Task: estimate the DFT-r2SCAN result for an interstitial scandium atom (Scᵢ) in Si-I (total magnetic moment 1 μB for q = +2 and 2 μB for q = +1) (remark: the spin is unsure).
Answer: configuration coordinate displacement ΔQ for the +2/+1 transition 0.81 amu^½ Å and maximum ionic displacement between the +2 and +1 charge states 0.06 Å

Task: estimate the HISS result for an interstitial hydrogen atom complexed with an interstitial hydrogen atom (Hᵢ–Hᵢ) in monoclinic HfO₂ (N↑ − N↓ equivalent to 1 μB at q = -1 and 0 μB at q = -2, higher-lying local minimum at q = -1) (remark: one charge is never the lowest (negative U); it has rearranged away from the named sites; the pair isn't bound at some charges).
Answer: configuration coordinate displacement ΔQ for the -1/-2 transition 3.70 amu^½ Å and maximum ionic displacement between the -1 and -2 charge states 0.58 Å

Q: What does DFT-HSE06 give for Tc incorporated on the Ga sublattice in beta-gallium oxide (Ga site surrounded by 4 O atoms averaging 1.84 Å away, m_tot(q = +3) = 1 μB, m_tot(q = +2) = 2 μB, q = +2 not in its ground-state configuration)?
A: The configuration coordinate displacement ΔQ for the +3/+2 transition is 2.15 amu^½ Å and the maximum ionic displacement between the +3 and +2 charge states is 0.10 Å.

Q: What does DFT-HSE06 give for interstitial H near the SiO₂/Si₀.₇₅Ge₀.₂₅(001) interface, with Si₀.₇₅Ge₀.₂₅ strained to match Si (within amorphous SiO₂, 5.6 Å off interface 1, attached to 1 O in charge state q = +1, to 1 Si in charge state q = -1) (remark: one site in one model; one charge is only metastable; this method missed its lab check; includes rebonding)?
A: The configuration coordinate displacement ΔQ for the +1/0 transition is 4.8 amu^½ Å.

Q: What does HISS give for a lead atom occupying a silicon lattice site (PbSi) in alpha-quartz SiO₂ [P3₂21] (total magnetic moment 0 μB for q = 0 and 1 μB for q = -1)?
A: The configuration coordinate displacement ΔQ for the 0/-1 transition is 5.85 amu^½ Å and the maximum ionic displacement between the 0 and -1 charge states is 0.59 Å.

Task: estimate the HISS result for an osmium atom occupying a gallium lattice site (OsGa) in InGaZnO₄ [P2/m] (ordered cations, spin moment of 2 μB in the +3 charge state and 1 μB in the +2 charge state).
Answer: configuration coordinate displacement ΔQ for the +3/+2 transition 2.37 amu^½ Å and maximum ionic displacement between the +3 and +2 charge states 0.18 Å

Q: What does DD-r²SCAN give for a zinc atom occupying a silicon lattice site (ZnSi) in sinoite (Si₂N₂O) (N↑ − N↓ equivalent to 3 μB at q = +1 and 2 μB at q = 0, higher-lying local minimum at q = 0) (remark: the spin is unsure)?
A: The configuration coordinate displacement ΔQ for the +1/0 transition is 1.30 amu^½ Å and the maximum ionic displacement between the +1 and 0 charge states is 0.12 Å.

Q: What does DFT-HSE06 give for Hg on Si's site in beta-Si3N4 [P63/m] (net spin 1 μB at charge -3 and 0 μB at charge -4) (remark: it has rearranged away from the named sites; one charge is never the lowest (negative U); an unsure charge correction)?
A: The configuration coordinate displacement ΔQ for the -3/-4 transition is 4.28 amu^½ Å and the maximum ionic displacement between the -3 and -4 charge states is 0.28 Å.

Task: estimate the DFT-r2SCAN result for an interstitial hydrogen atom complexed with a substitutional carbon atom (Hᵢ–C_Ge) in diamond-cubic Ge (N↑ − N↓ equivalent to 1 μB at q = 0 and 0 μB at q = -1, higher-lying local minimum at q = -1).
Answer: configuration coordinate displacement ΔQ for the 0/-1 transition 3.24 amu^½ Å and maximum ionic displacement between the 0 and -1 charge states 0.27 Å

Q: What does DFT-HSE06 give for an O vacancy near the interface of SiO2 on Si(111) (2.5 Å into the amorphous SiO2 from interface 2, at a site bonded to 2 Si) (remark: one site in one model; one charge is only metastable; this method missed its lab check; includes rebonding)?
A: The configuration coordinate displacement ΔQ for the +2/0 transition is 13.0 amu^½ Å.

Q: What does HISS give for a vacant gallium site complexed with an arsenic atom occupying a nitrogen lattice site (VGa–AsN) in wurtzite GaN (total magnetic moment 1 μB for q = 0 and 0 μB for q = -1) (remark: the same atoms are lower as another defect; it has rearranged away from the named sites; one charge is never the lowest (negative U))?
A: The configuration coordinate displacement ΔQ for the 0/-1 transition is 11.57 amu^½ Å and the maximum ionic displacement between the 0 and -1 charge states is 1.06 Å.

Task: estimate the HISS result for a silicon atom occupying a zirconium lattice site (SiZr) in monoclinic ZrO₂ (total magnetic moment 1 μB for q = -1 and 0 μB for q = -2).
Answer: configuration coordinate displacement ΔQ for the -1/-2 transition 1.76 amu^½ Å and maximum ionic displacement between the -1 and -2 charge states 0.14 Å

Q: What does DFT-HSE06 give for Co on Si's site in 4H-SiC [P63mc] (on the hexagonal site of Si, net spin 4 μB at charge -1 and 3 μB at charge -2) (remark: the spin is unsure)?
A: The configuration coordinate displacement ΔQ for the -1/-2 transition is 0.48 amu^½ Å and the maximum ionic displacement between the -1 and -2 charge states is 0.04 Å.

Q: What does DFT-HSE06 give for Ni on C's site in C [Fd-3m] (net spin 1 μB at charge +1 and 2 μB at charge 0) (remark: the spin is unsure)?
A: The configuration coordinate displacement ΔQ for the +1/0 transition is 0.90 amu^½ Å and the maximum ionic displacement between the +1 and 0 charge states is 0.09 Å.

Task: estimate the DD-r²SCAN result for a vacant arsenic site (VAs) in zinc-blende GaAs (total magnetic moment 0 μB for q = +3 and 1 μB for q = +2) (remark: one charge is never the lowest (negative U)).
Answer: configuration coordinate displacement ΔQ for the +3/+2 transition 4.77 amu^½ Å and maximum ionic displacement between the +3 and +2 charge states 0.30 Å

Task: estimate the DFT-HSE06 result for near-interfacial O_i defect in an a-Al₂O₃/a-InGa₃Zn₂O₈ stack (0.9 Å into the amorphous InGa3Zn2O8 from interface 2, bonded to 1 Al + 1 Ga + 1 O at charge +2, bonded to 1 Ga + 1 In + 1 Zn at charge -2) (remark: one site in one model; the glass itself may hold the carrier; this method missed its lab check; includes rebonding).
Answer: configuration coordinate displacement ΔQ for the +2/0 transition 11.0 amu^½ Å

Task: estimate the DFT-r2SCAN result for a phosphorus atom occupying an oxygen lattice site (PO) in alpha-Al₂O₃ [R3̄c] (N↑ − N↓ equivalent to 0 μB at q = +3 and 1 μB at q = +2, higher-lying local minimum at q = +2) (remark: it has rearranged away from the named sites; one charge is never the lowest (negative U)).
Answer: configuration coordinate displacement ΔQ for the +3/+2 transition 4.00 amu^½ Å and maximum ionic displacement between the +3 and +2 charge states 0.60 Å

Q: What does DFT-HSE06 give for interstitial H near SiO₂ on the (0001) and (000-1) faces of 4H-SiC (4.1 Å into the amorphous SiO2 from interface 2, the C face, (000-1), of 4H-SiC against SiO2, bonded to 1 O at charge +1, bonded to 1 Si at charge -1) (remark: one site in one model; a metastable level; this method missed its lab check; includes rebonding)?
A: The configuration coordinate displacement ΔQ for the 0/-1 transition is 4.6 amu^½ Å.

Task: estimate the DFT-HSE06 result for an O vacancy near the interface of Al2O3 on 4H-SiC(0001) (4.3 Å into the amorphous Al2O3 from interface 2, the C face, (000-1), of 4H-SiC against Al2O3, at a site bonded to 3 Al) (remark: one site in one model; a metastable level; not converged with the cell's size; a lower structure may be missing; this method missed its lab check; includes rebonding).
Answer: configuration coordinate displacement ΔQ for the +2/+1 transition 8.4 amu^½ Å